Calculated properties

| crystal | space group | case | theory | ionisation energy [eV] |
|---|---|---|---|---|
| rutile HfO2 | P42/mnm | (001) surface, 8.0 Å film | RPBE | 4.79 |